Calculated properties

the aqueous In(NH2)2(NH3)-NHIn(NH2)2(NH3) + F⁻ reaction (In–N cleavage, InN cluster model) (extra explicit waters: 3, etchant: 1 M, path: new group binds to the metal first) was studied in ωB97M-V/SMD//B3LYP-D4 (remark: this method missed its lab check; the change with temperature is unreliable; the metal has fewer neighbors than in many solids, so may react far more easily than its film; the metal may hold too few waters; ωB97M-V's barriers on metals are below measured ones; forms with a further bridge, which can be much lower, were left out), where its Gibbs energy of activation at 80 °C taken as the largest increase from the reactants or any preceding minimum equals 42.7 kJ mol⁻¹ and its lg(k/s⁻¹) per bond from Eyring theory at 80 °C and c(etchant) = 1 mol/L equals 6.5.

ZnO in the NaCl (B1) structure containing 4.17% sodium and 4.17% indium on the metal sites (fully relaxed, single Zn44Na2In2O48 SQS) was studied in r2SCAN+rVV10, where its crystal volume per cation-sublattice site equals 19.61 Å3.

A Zn atom (with a share of the trapped electrons; neighbours O at 1.96, 2.07 and 2.16 Å; nearest metal Ga at 2.42 Å; 1.78 Å from the defect) at an O vacancy with one H 2.2 Å away (charge -1; as H on metal; the missing O was bonded to 1 In, 1 Ga and 2 Zn; the metals nearest to the vacant site are Ga at 1.7 Å, Zn at 1.8 Å, Zn at 2.3 Å, In at 2.4 Å and Zn at 2.9 Å) in InGaZnO4 (amorphous, quench rate = 3 K/ps) was studied in LAK on r2SCAN geometries (remark: such values missed their lab check; a learned potential made the glass; metals trap two of the electrons, and in HSE06 such forms are almost never as stable as charge +1), where its QCC C_Q for Zn-67 equals 24.1 MHz and its ηQ equals 0.74.

Within r²SCAN, interstitial H near the interface of pseudomorphic Al0.25Ga0.75As on GaAs(001) (0.1 Å into the GaAs from interface 1, bonded to 1 As + 1 Ga at charge +1, bonded to 1 Ga at charge -1) (remark: one site in one model; the same calculation in HSE06 missed its lab check) is found to have an effective electron correlation energy, U_eff, of the defect in charge state 0 of -0.69 eV.

Within TASK, substitutional Sb_Si near the interface of Si4O5N2 with an Si(001) substrate (site in the amorphous Si4O5N2 film, 1.2 Å off interface 2, bonds to 1 nitrogen and 3 oxygen) (remark: one site in one model; not converged with the cell's size; the same calculation in HSE06 missed its lab check) is found to have a +1/0 trap level above the silicon valence band edge of 0.64 eV and a 0/-1 trap level above the silicon valence band edge of 0.65 eV.

Within r2SCAN on HSE06 geometries, a defect pair of Nb on the Hf site and an interstitial N atom in monoclinic hafnium dioxide (P21/c) (charge -1, spin 1/2, about C1 symmetry, nucleus: Hf with 7 O at 2.05 to 2.24 Å, 4.09 Å from the atom with the most spin) (remark: hardly checked against measurements for such a metal; this charge is never the stable one; the isotropic part lacks core polarization) is found to have a ¹⁷⁷Hf Fermi contact hyperfine interaction of 6.35 MHz and a ¹⁷⁷Hf dipolar HFC A_dip (A∥ = A_iso + 2A_dip) of 0.57 MHz.

Within HSE06 on r2SCAN geometries, an O atom (bonded to 3 Ga; 3.65 Å from the defect) at an O vacancy holding two H (charge 0; as two H on metals; the missing O was bonded to 3 Ga; nearest metals Ga at 1.9 Å, Ga at 2.2 Å, Ga at 2.6 Å, Ga at 2.7 Å and Ga at 2.9 Å) in Ga2O3 in the amorphous phase (remark: such values missed their lab check; a learned potential made the glass) is found to have a ¹⁷O QCC (C_Q) of 5.00 MHz.

The ligand transfer F* + Zn(CH3)2 → CH3* + ZnF(CH3), which hands CH3 to the added Al atom (originally bonded to 5 F) on α-AlF3(01-12) with one added AlF3 unit (1.92 nm² cell) was studied in rev-vdW-DF2//r2SCAN+rVV10 (remark: not checked against measurements), where its adsorption energy of the reactant in the initial state, negative when bound equals -0.67 eV, its ΔE (separated reactants → separated products) equals 0.59 eV, its E(adsorbed products) − E(separated reactants) equals -0.69 eV and its desorption energy of the product molecule equals 1.28 eV.

P_i diffusion in Ti2N (dititanium nitride) (P42/mnm) (in its stable configuration P displaces N and occupies its site, at the highest-energy transition state for 3D diffusion, P coordinated by 6 Ti and 1 N, host N off its regular sites) was studied in r²SCAN, where its closest P-Ti contact equals 2.14 angstrom, its closest P-N contact equals 2.77 angstrom, its distance from P to the nearest occupied ideal Ti lattice site equals 1.72 angstrom and its distance from P to the nearest N vacancy equals 2.3 angstrom.

A defect pair of Sn on the Si site and an interstitial Na atom in quartz (silicon(IV) oxide) (P3221) (charge 0, spin 1/2, about C1 symmetry, nucleus: Na with 6 O at 2.19 to 2.42 Å, part of the defect, 2.89 Å from the atom with the most spin) was studied in HSE06 (remark: the isotropic part lacks core polarization), where its smallest-magnitude principal value of the ²³Na hyperfine tensor equals 0.90 MHz, its ²³Na HFC principal value Ai (middle in magnitude) equals 1.06 MHz and its A(²³Na) principal component of largest magnitude equals 2.08 MHz.

An O atom (bonded to 1 In and 2 Ga; 2.75 Å from the defect) at interstitial H (charge +1; as a hydroxyl; nearest metals Ga at 2.5 Å, In at 2.6 Å, Ga at 2.6 Å, Ga at 2.7 Å and In at 2.8 Å) in amorphous In-Ga-O with In:Ga = 1:1 was studied in r²SCAN (remark: such values missed their lab check; a learned potential made the glass; includes a lasting rearrangement of the glass), where its ¹⁷O QCC (C_Q) equals 5.73 MHz and its ηQ equals 0.01.

the dissociation of adsorbed SiH2CH3 into adsorbed SiHCH3 and H on the Si/Ti-terminated Ti5Si3(0001) surface was studied in r2SCAN+rVV10//rev-vdW-DF2 (remark: not checked against measurements; run without spin, with rev-vdW-DF2's change with spin added; the program warned about an electronic state), where its energy of reaction with all species adsorbed separately equals -0.56 eV.

Within RPBE//r2SCAN+rVV10, the reaction O-H* + Sn(iPr)(NMe2)3 → O-Sn(iPr)(NMe2)2* + HNMe2 (first ligand exchange) on hydroxylated wurtzite ZnO(0001) with 5.6 bridging OH/nm² (surface supercell of 1.08 nm²) (remark: r2SCAN+rVV10 missed its lab check on barriers; the path ends above the lowest product, and the step's own rise may be far lower; the polar slab has an unscreened field) is found to have a maximum uphill energy along the full pathway through desorption, from any state to any later one of 0.65 eV.

Pd on the Ga site in α-gallium mononitride (charge -1, spin 1, about Cs symmetry, nucleus: Ga with 4 N at 1.91 to 1.95 Å, 3.19 Å from the atom with the most spin) was studied in DD-PBE0 on HSE06 geometries, where its nuclear quadrupole coupling constant (NQCC) of gallium-69 equals -8.28 MHz and its N↑ − N↓ in the atom's Voronoi cell equals 0.005 electrons.

Within binary-encounter-Bethe (BEB) theory on Hartree-Fock orbitals with an ωB97M-V threshold, gaseous AlI3 (name: aluminium triiodide) (remark: this method missed its lab check) is found to have a maximum total electron-impact ionization cross section of 17.9 Å².

Within ωB97X-D3(BJ), the gas-phase ligand exchange RhF6 + Zn(C2H5)2 → Rh(C2H5)F5 + Zn(C2H5)F is found to have a transition-state entropy at 298 K and 1 bar (relative to the separated reactants, quartet path, step 1 of 2) of -118.0 J/(mol K) and a zero-point contribution to the transition-state enthalpy (relative to the separated reactants, quartet path, step 1 of 2) of -15.4 kJ/mol.